Crystal	Symmetry	Case	Functional	Remark	Result
AlN (wurtzite), B content 4.17% of cation sites	-	(0001)-oriented film at -1% biaxial strain, single Al<sub>46</sub>B<sub>2</sub>N<sub>48</sub> special quasirandom structure	r²SCAN	not checked against measurements	static dielectric tensor component ε<sub>11</sub> = ε<sub>22</sub> at constant strain (3 ∥ c) 7.82; static dielectric constant along c at fixed strain 9.20
diamond cubic Si	Fd-3m	C on Si's site next to Zn on Si's site, charge 0, C3v symmetry	PBEsol at r2SCAN's lattice	another spin is lower in r2SCAN	C–Si separation averaged over 3 neighbours of the defect's carbon atom (64-site supercell, single-k-point sampling) 1.947 Å
zinc-blende GeSi	-	Hf incorporated on the Si sublattice (Hf<sub>Si</sub>), ordered approximant, 1×10²⁶ neutral defects/m³	HSE06 (partly with r2SCAN force constants) + T-matrix and Boltzmann transport	the same calculation in r2SCAN missed its lab check; from a small supercell, whose images affect the defect strongly; the real, disordered material conducts heat much less well	lattice contribution to thermal conductivity at 300 K including boundary scattering with L<sub>b</sub> = 20 nm 7.11 W m-1 K-1; lattice contribution to thermal conductivity at 300 K including boundary scattering with L<sub>b</sub> = 100 nm 12.8 W m-1 K-1; lattice contribution to thermal conductivity at 300 K including boundary scattering with L<sub>b</sub> = 1000 nm 18.8 W m-1 K-1
amorphous Al<sub>2</sub>O<sub>3</sub> bearing 7.2 OH groups per square nanometer	-	surface Al atom (bonded to 4 O, and to N of the adsorbate; 1.7 Å below the adsorbate-free surface's top heavy atom) beside intact adsorbed Al(NMe2)3, adsorbed at an areal density of 0.90/nm²	HSE06 ΔSCF on r2SCAN+rVV10 geometries	its lab check passed, but had no case like this; one small patch, and a learned potential made the glass; the surface is metastable, as it has a lower form; its calibration, in a metal, may not carry over; at best metastable, as a reacted form is lower; a bond of the surface opens	aluminum 2p3/2 ionisation energy referred to the adsorbate-free surface's vacuum level after calibration against a single measured line 79.41 eV